Computed values

[RPBE on rescaled PBEsol geometries] W in Im-3m, cubic, Ru impurity on the (110) surface, unreconstructed vicinal (5 4 -1) surface, steps along [1-11], terrace width 11.6 Å, one Ru per 8.2 Å of step length, Ru substituting for a step-edge W atom: magnetic moment of Ru = 0.0 μB